{"compound": "ZrPtSi2", "space_group": "Pmn21", "system": "-2.4% biaxial strain in the (010) plane", "method": "DFT-PBE", "longest Zr bond length in the first coordination shell [Å]": 3.712, "out-of-plane strain ε⊥ for the (010) orientation [%]": 2.798}